Computed values

| formula | system | theory | remark | E_seg,min (from a substitutional site in bulk TiSi₂, negative if bound) [eV] |
|---|---|---|---|---|
| substitutional Mn on a Ti site at the C54 TiSi₂(001)/Si-terminated 3C-SiC(111) coincidence interface | 0.59 nm² per solute atom, 3:7 coincidence of surface unit cells, 10.7° in-plane rotation, strain in SiC of 1.6% and 1%, a-axis shortest and c-axis longest | DFT-PBEsol | not checked against measurements; an idealized interface, with no sites tried inside the SiC | -0.62 |